| crystal | case | functional | calculated smallest direct gap [eV] | measured |
|---|---|---|---|---|
| β-strontium cyanamide | r²SCAN-relaxed geometry | HISS | 5.91 | - |
| defect chalcopyrite HgIn2Te4 | - | r²SCAN0 | 2.17 | band gap = 0.86 eV (defect chalcopyrite (uncertain), 298 K) |